First-principles data

At the HSE06 level, H interstitial close to the Si(111)/SiO2 interface (3.4 Å into the amorphous SiO2 from interface 1, bonded to 1 O at charge +1, bonded to 1 Si at charge -1) (remark: one site in one model; one charge is only metastable; its rebonding leaves an atom further out short of a bond; the H stays a proton, with its electrons on the stack's own atoms; this method missed its lab check) shows an ε(+1/0) − E_VBM, Si of 1.63 eV, an Ec − E(+1/0), Si of -0.51 eV, a (+1/0) charge transition level above the VBM of amorphous SiO2 of 5.17 eV and a (+1/0) charge transition level below the CBM of amorphous SiO2 of 2.30 eV.